Calculations on interstitial Si in W5Si3 (pentatungsten trisilicide) (I4/mcm, tetragonal) with r2SCAN + dilute-defect thermodynamics (remark: not checked against measurements) yield an E_f,eff (low T, stoichiometric composition) of 5.48 eV. With r2SCAN + dilute-defect thermodynamics, we obtain for a W vacancy in Al5W (P6322, hexagonal) (remark: not checked against measurements) an E_f,eff (low T, stoichiometric composition) of 2.18 eV. With PBEsol + dilute-defect thermodynamics, we obtain for an Al vacancy in AlHf (Cmcm, orthorhombic) (remark: not checked against measurements) an E_f,eff (low T, stoichiometric composition) of 2.24 eV. Calculations on a Si-on-Zr antisite defect in Zr2Si (dizirconium silicide) (I4/mcm, tetragonal) with r2SCAN + dilute-defect thermodynamics (remark: not checked against measurements) yield an E_f,eff (low T, stoichiometric composition) of 2.51 eV.